Calculated properties

[DFT (r2SCAN)] V₂Mn (space group Cmcm): (ρλ)_max (worst transport axis) = 18.9 ×10⁻¹⁶ Ω m², transport spin polarization Pt = 20 %
[r2SCAN+U] BiMnIrO₆ (space group P4₂nm): (ρλ)_max (worst transport axis) = 157 ×10⁻¹⁶ Ω m²
[DFT (r2SCAN)] SrGaAl (space group P-6m2): (ρλ)_max (worst transport axis) = 38.8 ×10⁻¹⁶ Ω m²
[DFT (r2SCAN)] BaIr₂As₂ (space group C2/c): (ρλ)_max (worst transport axis) = 62.7 ×10⁻¹⁶ Ω m²
[r2SCAN+rVV10] Hg₂NbBr₅ (space group I4mm): (ρλ)_max (worst transport axis) = 101 ×10⁻¹⁶ Ω m²
[DFT (r2SCAN)] Y₂Co₂Ga₃ (space group C2/m): (ρλ)_max (worst transport axis) = 28.0 ×10⁻¹⁶ Ω m²
[DFT (r2SCAN)] TiMo₂CoP₄ (space group P-3m1): (ρλ)_max (worst transport axis) = 14.2 ×10⁻¹⁶ Ω m²
[DFT (r2SCAN)] Mg₂Pd₃Au₂ (space group C2/m): (ρλ)_max (worst transport axis) = 13.6 ×10⁻¹⁶ Ω m²
[DFT (r2SCAN)] Hf₂CoRh (space group P4/mmm): (ρλ)_max (worst transport axis) = 36.9 ×10⁻¹⁶ Ω m²
[DFT (r2SCAN)] MoIr₂Si₃ (space group Pmc2₁): (ρλ)_max (worst transport axis) = 32.1 ×10⁻¹⁶ Ω m²
[r2SCAN+rVV10] La₄SnSiTe₂ (space group P2/m): (ρλ)_max (worst transport axis) = 179 ×10⁻¹⁶ Ω m²
[r2SCAN+rVV10] NbPt₂Se₃ (space group P2₁/m): (ρλ)_max (worst transport axis) = 130 ×10⁻¹⁶ Ω m²
[DFT (r2SCAN)] Y₂Cu₂In₃ (space group C2/m): (ρλ)_max (worst transport axis) = 30.8 ×10⁻¹⁶ Ω m²
[DFT (r2SCAN)] MnCo₅Ga₄ (space group P4/mmm): (ρλ)_max (worst transport axis) = 40.4 ×10⁻¹⁶ Ω m², transport spin polarization Pt = 3 %
[DFT (r2SCAN)] Ca₂ZnAl₆ (space group C2/m): (ρλ)_max (worst transport axis) = 21.4 ×10⁻¹⁶ Ω m²
[DFT (r2SCAN)] Y3S4 (space group Cmmm): (ρλ)_max (worst transport axis) = 33.6 ×10⁻¹⁶ Ω m²
[DFT (r2SCAN)] CaPt₂Si (space group P6₂22): (ρλ)_max (worst transport axis) = 33.4 ×10⁻¹⁶ Ω m²
[DFT (r2SCAN)] HoMo3B7 (space group Pnma): (ρλ)_max (worst transport axis) = 32.6 ×10⁻¹⁶ Ω m²
[DFT (r2SCAN)] Sc₂NbZn (space group P4/mmm): (ρλ)_max (worst transport axis) = 19.0 ×10⁻¹⁶ Ω m²
[DFT (r2SCAN)] Sc6CP3 (space group P21/c): (ρλ)_max (worst transport axis) = 38.5 ×10⁻¹⁶ Ω m²
[DFT (r2SCAN)] Sc₂Cu₃Ga (space group R-3m): (ρλ)_max (worst transport axis) = 12.1 ×10⁻¹⁶ Ω m²
[DFT (r2SCAN)] NdPtGe₂ (space group Immm): (ρλ)_max (worst transport axis) = 42.0 ×10⁻¹⁶ Ω m²
[DFT (r2SCAN)] Ca₂Ni₅Zn₁₂ (space group R-3m): (ρλ)_max (worst transport axis) = 19.2 ×10⁻¹⁶ Ω m²
[DFT (r2SCAN)] TaNi6Sn (space group P4/mmm): (ρλ)_max (worst transport axis) = 25.0 ×10⁻¹⁶ Ω m²